DFT results

Task: estimate the DFT-PBE result for Ga<sub>5</sub>AlN<sub>4</sub>P<sub>2</sub> (space group P3m1).
Answer: N(E) within ~0.4 eV of E<sub>F</sub> 0.067 states/eV per atom

Task: estimate the rVV10 result for HfTiCN (space group P3m1).
Answer: N(E) within ~0.4 eV of E<sub>F</sub> 0.372 states/eV per atom

Q: What does DFT (LDA) give for PdCo<sub>3</sub>Si<sub>8</sub> (space group Cmmm)?
A: The N(E) within ~0.4 eV of E<sub>F</sub> is 0.268 states/eV per atom.

Task: estimate the DFT-PBEsol result for Rh2AgCu (space group P1).
Answer: N(E) within ~0.4 eV of E<sub>F</sub> 1.090 states/eV per atom